Simulation summary

When Pb4Se2STe (space group Cmmm) is calculated with LAK (remark: doubtful: the cell and its end members may not have kept one structure), the energy of mixing from Pb4Se3Te and Pb4S3Te in the Cmmm structure is -6.564 meV/atom.